DFT results

YAgO2 (C2/m, no. 12) by SCAN+rVV10 -> formation energy -2.58 eV per atom
Ba2Sc2AsP (Imma, no. 74) by MACE-MPA-0 (machine-learned potential) -> shear modulus (Hill average) 11.90 GPa, Young's modulus (Hill average) 32.17 GPa, highest zone-centre vibration of the computed cell 257.9 cm⁻¹, energy of mixing from BaScAs and BaScP in the P4/nmm structure -6.159 meV/atom, Poisson's ratio (Hill average) 0.352, longitudinal speed of sound in a polycrystal 3.644 km/s
GeSi3 (R3m, no. 160), biaxial ε_∥ = +1.6%, (0001) plane by DFT (r2SCAN) -> volume 21.2 Å³ per atom
MgCu2Ga (Fm-3m, no. 225) by PET-OMAD-S (machine-learned potential) -> formation energy -0.14 eV per atom
Ga2Al4P5As (P3m1, no. 156) by DFT (PBEsol) -> elastic constant C13 43.28 GPa, elastic constant C33 163.9 GPa, elastic constant C44 40.93 GPa, Poisson's ratio (Hill average) 0.265, Vickers hardness (empirical estimate) 7.031 GPa, longitudinal speed of sound in a polycrystal 6.760 km/s
B-type lutetium oxide by LC-ωPBE -> computed band gap 11.02 eV; vs measured: Lu2O3 (Ia-3): band gap 5.5 eV
Cs2PbGeBr6 (R-3, no. 148), at p = 3 GPa by DFT (r2SCAN) -> lowest optical phonon at the zone centre (negative if imaginary) 14.38 cm⁻¹
SrGa2Al4 (Cmmm, no. 65) by DFT (PBEsol) -> density of states within about 0.2 eV of the Fermi level 0.454 states/eV per atom, shear modulus (Hill average) 17.33 GPa, Young's modulus (Hill average) 47.44 GPa, Poisson's ratio (Hill average) 0.369, longitudinal speed of sound in a polycrystal 4.524 km/s, transverse speed of sound in a polycrystal 2.063 km/s
GaBiCl6 (P312, no. 149) by rVV10 -> volume 27.8 Å³ per atom
B2 NiMn, [110] axis strained by +1.6%, remaining dimensions unchanged by DFT (LDA) -> density of states within about 0.2 eV of the Fermi level 0.788 states/eV per atom, mean Fermi velocity 3.275 10⁵ m/s, spin polarisation near the Fermi level -64.69 %, largest spin moment on one atom 3.373 μB, energy relative to the unstrained cell 2.780 meV/atom, uniaxial stress, positive in tension 4.825 GPa
Ga2Ge2O7 (C2/m, no. 12) by SCAN0 -> computed band gap 5.56 eV
MgSn2 (P-62m) by DFT (r2SCAN) (remark: doubtful) -> density of states within about 0.2 eV of the Fermi level 0.440 states/eV per atom
iridium diselenide (IrSe2) (P4_2/mnm, no. 136) by hybrid DFT (HSE06) -> computed band gap 0.00 eV; vs measured: IrSe2 (Pnma): optical gap 1.0 eV (298 K, approximate)
YLu3B4 (Cm, no. 8) by DFT (PBEsol) -> longitudinal speed of sound in a polycrystal 4.345 km/s, transverse speed of sound in a polycrystal 2.675 km/s, elastic Debye temperature 345.6 K
HfVZnGa (F222, no. 22) by HISS -> volume 15.8 Å³ per atom
Si5C3Ge2 (I-4m2, no. 119), biaxial ε_∥ = -0.8%, (001) plane by GFN1-xTB (tight binding) -> volume 15.0 Å³ per atom
Lu3H3I2ClBr3 (Cm, no. 8) by HSE06+D3(BJ) -> formation energy -1.75 eV per atom
La2CrMoO8 (C2, no. 5), under uniaxial strain of +3% in the [001] direction by PBEsol0 -> computed band gap 2.72 eV
InGa5ScP7 (R3m) by hybrid DFT (HSE06) -> computed smallest direct gap 2.021 eV, hole mass (harmonic mean over directions) 0.392 m_e
Au2AgAl (P4/mmm, no. 123) by WC (remark: doubtful) -> mean Fermi velocity 9.707 10⁵ m/s
Ti2NbAl5 (Pmmm, no. 47) by hybrid DFT (HSE06) -> formation energy -0.46 eV per atom
La2In3AgS8 (Imm2, no. 44) by DFT (r2SCAN) -> formation energy -1.24 eV per atom
MgBiSbF12 (P1, no. 1), biaxial ε_∥ = -1.5%, (001) plane by PET-OMat-S+D3(BJ) (machine-learned potential) -> volume 14.0 Å³ per atom
Li2CdZnSb2 (R3m) by PET-MAD-S 1.6 (machine-learned potential) -> formation energy -0.45 eV per atom
wurtzite beryllium oxide (P6_3mc, no. 186), strained +2.25% in shear between [1-100] and [11-20] by DFT (r2SCAN) (remark: without LO-TO splitting) -> highest zone-center phonon 897 cm⁻¹; vs measured: unstrained BeO (bromellite, P63mc): highest zone-centre phonon 1097 cm⁻¹ (Raman)
BaMg3S4 (P6_3/mmc, no. 194) by BEEF-vdW -> electron effective mass 1.08 electron masses
Y2Ir2In (Immm, no. 71) by DFT (r2SCAN) (remark: without LO-TO splitting) -> highest zone-center phonon 187 cm⁻¹
GaAl2As2Sb (Imm2, no. 44), biaxial ε_∥ = +1.2%, (010) plane by BEEF-vdW -> computed band gap 0.78 eV
Ru (Cmcm) by vdW-DF-C09 -> density of states within about 0.4 eV of the Fermi level 0.817 states/eV per atom
NiRuAl2 (I-4m2, no. 119) by DFT (r2SCAN) -> formation energy -0.48 eV per atom
Zn8SeTe7 (P3m1, no. 156), biaxial ε_∥ = -2%, (10-10) plane by PET-OMAD-S (machine-learned potential) (remark: without LO-TO splitting) -> highest zone-center phonon 226 cm⁻¹
Si2ZrTiO8 (Cmm2, no. 35) by hybrid DFT (HSE06) -> volume 9.6 Å³ per atom